HSE06 run on amorphous Al2O3 on amorphous InGaZnO4, O atom (bonded to 1 Ga at 1.84 Å, 1 Zn at 1.98 Å and 1 In at 2.04 Å; 2.6 Å from the defect's centre; 6.4 Å into the amorphous InGaZnO4 from the other interface) at an O vacancy with added F (charge +1; 6.3 Å into the amorphous InGaZnO4 from the interface) in a stack (remark: one small model of the interface) finished: intrinsic-atomic-orbital (IAO) charge of O (ground state) = -0.92 e
HSE06 run on amorphous ZrO2 on amorphous Al2O3, O atom (bonded to 4 Zr at 2.08 to 2.40 Å; 2.6 Å from the defect's centre; 6.0 Å into the amorphous ZrO2 from the interface) at an O vacancy (charge +2; 5.7 Å into the amorphous ZrO2 from the interface) in a stack (remark: one small model of the interface; includes a wider rearrangement of the stack) finished: intrinsic-atomic-orbital (IAO) charge of O (ground state) = -0.81 e
HSE06 run on SiO2 on Si3N4, added O atom (bonded to 2 Si at 1.64 to 1.67 Å with an angle of 95°; 3.2 Å into the amorphous Si3N4 from the interface) at interstitial O (charge -2; 3.2 Å into the amorphous Si3N4 from the interface) in a stack (remark: one small model of the interface; not converged with the cell's size) finished: intrinsic-atomic-orbital (IAO) charge of O (ground state) = -0.91 e